DFT results

Calculations on the reaction N-H* + MoCl5 → N-MoCl4* + HCl at a full inhibitor layer of (dimethylamino)trimethylsilane (bound by SiMe3(NMe2) + H* → SiC3H9* + C2H7N; 2.5 per nm²) on amorphous Si₂N₂O (1.7 NH₂/nm², 3.4 OH/nm², 3.4 NH/nm²) (supercell area of 1.18 nm²) with r2SCAN+rVV10 (remark: one patch of a glass that a learned potential made; the slab has a lower form) yield a TS bond length of the reacting Mo–N pair of 2.13 Å, a shorter of the two N-H distances involved in the reaction at the transition state of 1.27 Å, a TS N···H distance, longer reacting contact of 1.37 Å, a TS bond length of the reacting Mo–Cl pair of 2.32 Å and a TS bond length of the reacting H–Cl pair of 2.69 Å.
Calculations on the reaction Mo(NtBu)2(NMe2)2 → Mo(NtBu)2(NMe2)* + NMe2* (Mo(NtBu)2(NMe2)2 = bis(tert-butylimido)bis(dimethylamido)molybdenum) at a full inhibitor layer of trimethoxy(propyl)silane (bound by Si(nPr)(OMe)3 → SiC5H13O2* + CH2O* + ½ H2; 2.0 per nm²) on Mo (110), bare (supercell area of 1.54 nm²) with r2SCAN+rVV10 (remark: the inhibitors move aside, over an unknown barrier) yield a shorter of the two Mo-N distances involved in the reaction at the transition state of 2.35 Å and a TS Mo···N distance, longer reacting contact of 2.91 Å.
With r2SCAN+rVV10, we obtain for the reaction N-H* + MoCl5 → N-MoCl4* + HCl at a full inhibitor layer of methanesulfonic acid (bound by MeSO3H + NH2* → CH3SO3* + NH3; 3.4 per nm²), less one molecule per cell, on amorphous Si3N4 with 4.3 NH2 and 4.3 NH per nm² (1.16 nm² cell) (remark: one patch of a glass that a learned potential made; the slab has a lower form) a TS bond length of the reacting Mo–N pair of 1.84 Å, a TS bond length of the reacting N–H pair of 1.45 Å, a TS bond length of the reacting Mo–Cl pair of 3.39 Å and a TS bond length of the reacting H–Cl pair of 1.46 Å.